## Mg4Sc5Rh (P4/mmm, #123)
DFT (r2SCAN) results
remark: doubtful
density of states N(E) averaged over approximately E_F ± 0.2 eV: 0.799 states/eV per atom

## Ca2Ag (110) (Pnma, #62), 7.1-Å-thick slab
DFT (PBEsol) results
density of states N(E) averaged over approximately E_F ± 0.2 eV: 0.834 states/eV per atom

## NaSrAs (110) (F-43m, #216), 12.6-Å-thick slab
SOGGA results
ionization potential: 3.58 eV

## ZnO (Pnma), (001) surface, 7.8 Å film
DFT (PBEsol) results
conduction band minimum below the vacuum level: 4.05 eV
lab value: ZnO (wurtzite, P63mc): electron affinity 4.35 eV

## Y6AlTe2 (P-62m), (10-10) surface, 7.1 Å film
hybrid DFT (HSE06) results
remark: doubtful: it includes the strain energy of another functional's geometry
E_surf: 0.68 J/m2

## Ca4RhAu3 (R-3m, #166)
hybrid DFT (HSE06) results
theoretical E_gap: 0.00 eV

## Cs3TeO3F3 (R3, #146), point defect S_O, 1-in-9 replacement
DFT (r2SCAN) results
energy of substitution: 1.91 eV

## Ti4SnC2Se (P-6m2, #187), point defect Ti_Sn[0], 32-atom simulation cell
vdW-DF2 results
density of states N(E) averaged over approximately E_F ± 0.4 eV: 0.574 states/eV per atom

## Sc5In2AlN8 (C222, #21), point defect V_Sc[0] (site 4 of 4), supercell size: 48 atoms, reference: pure elements
r2SCAN+rVV10 results
defect formation energy: 9.85 eV

## Ag2SiS3 (P21/c, #14)
DFT (PBEsol) results
ΔH_f: -0.38 eV per atom

## chalcopyrite CuAlSe2 (I-42d), Sc substituting for Cu, 1 in 8
DFT (r2SCAN) results
remark: doubtful: the moment doesn't fit the electron count, so bands are partly filled on this k-mesh
total magnetization of the cell: 1.556 Bohr magnetons
highest spin moment of any atom: 0.769 Bohr magnetons

## Ca4PdAg (110) (P4/mcc, #124), 10.4-Å-thick slab
hybrid DFT (HSE06) results
workfunction: 2.79 eV

## Pb4CdSTe4 (P-1, #2), point defect V_Pb[0] (next to 3 S and 3 Te), supercell size: 30 atoms, reference: pure elements
hybrid DFT (HSE06) results
remark: doubtful: it includes the strain energy of another functional's geometry
defect formation energy: 2.03 eV

## Mg3Cd3Se4Te2 (P3m1, #156), point defect P_Se (site 1 of 4), 1-in-16 replacement
DFT (r2SCAN) results
unit cell dimension a: 4.360 Å
unit-cell edge length c: 21.57 Å
average of the 4 shortest interatomic distances from the doping site: 2.491 Å
per-atom volume change ΔV/V_0: -0.544 %

## Ba3In3Ga2 (P63/mmc)
MS1 results
density of states N(E) averaged over approximately E_F ± 0.4 eV: 0.500 states/eV per atom

## Ti2MnSe6 (C2/m), In substituting for Ti, 1 in 6
DFT (LDA) results
density of states N(E) averaged over approximately E_F ± 0.4 eV: 0.372 states/eV per atom
spin polarization near E_F: 10.99 %
total magnetization of the cell: 8.797 Bohr magnetons
highest spin moment of any atom: 3.291 Bohr magnetons

## Co2NiGa3 (P-3m1, #164)
DFT (r2SCAN) results
remark: doubtful
G_VRH: 82.06 GPa
E_Hill: 213.1 GPa
elastic stiffness constant C11: 306.8 GPa
elastic stiffness constant C12: 123.9 GPa
elastic stiffness constant C13: 99.85 GPa
elastic stiffness constant C33: 326.1 GPa

## MgPtGa3 (100) (I4mm, #107), 3.8-Å-thick slab
DFT (r2SCAN) results
density of states N(E) averaged over approximately E_F ± 0.2 eV: 0.437 states/eV per atom

## InTeS2 (11-20) (R-3m, #166), 13.2-Å-thick slab
r2SCAN+D3(BJ) results
E_surf: 0.51 J/m2

## HfNb2P (Cmcm, #63), point defect Ti_Hf, 1-in-6 replacement
DFT (PBEsol) results
density of states N(E) averaged over approximately E_F ± 0.4 eV: 0.542 states/eV per atom

## tetragonal SrTiO3, point defect Zn_Ti, 1-in-8 replacement
DFT (PBEsol) results
remark: doubtful
energy of substitution: 8.78 eV

## PtPd6Cu (P4/mmm, #123), point defect Ag_Cu, 1-in-4 replacement
DFT (PBEsol) results
energy of substitution: 0.26 eV

## Hg3Zn2Te5 (Imm2)
HSE12s results
theoretical E_gap: 0.77 eV

## Zr5Co2Ga (I4/mcm, #140), point defect Li_Ga, 1-in-4 replacement
hybrid DFT (HSE06) results
density of states N(E) averaged over approximately E_F ± 0.4 eV: 0.717 states/eV per atom